[DFT-r2SCAN] gallium phosphide (GaP) in Pnnm: net magnetic moment = 0.00 μB per atom
[DFT-r2SCAN] Li2AuTaTe4 in C2/m: net magnetic moment = 0.00 μB per atom
[DFT-HSE06] Mg8ZnN6 in P6_3/mcm: net magnetic moment = 0.00 μB per atom
[DFT-r2SCAN] Cu2CdSnSe3S in Cm: net magnetic moment = 0.00 μB per atom
[DFT-PBEsol] La2Si2N4S in P2_1: net magnetic moment = 0.00 μB per atom
[r2SCAN+rVV10] CsZnScS3 in R3m: net magnetic moment = 0.00 μB per atom
[rev-vdW-DF2] YSnSi in Cmcm: net magnetic moment = 0.00 μB per atom
[DFT-HSE06] CuSi2P3 in Cc: net magnetic moment = 0.00 μB per atom
[DFT-HSE06] CsSn3SiB7N7F11 in P1: net magnetic moment = 0.00 μB per atom
[DFT-r2SCAN] Cs3NaPd2C4 in Cm: net magnetic moment = 0.00 μB per atom
[DFT-r2SCAN] Hg3SeS2 in C2: net magnetic moment = 0.00 μB per atom
[DFT-r2SCAN] Cs3WO3N in P2_12_12_1: net magnetic moment = 0.00 μB per atom
[DFT-r2SCAN] scandium aluminate (ScAlO3) in P6_3mc: net magnetic moment = 0.00 μB per atom
[r2SCAN+rVV10] InZrI3 in P-31m: net magnetic moment = 0.00 μB per atom
[DFT-r2SCAN] NiMn4N5 in R-3m: net magnetic moment = 0.00 μB per atom
[HSE06+D3] oxygen difluoride (OF2) in Aea2: net magnetic moment = 0.00 μB per atom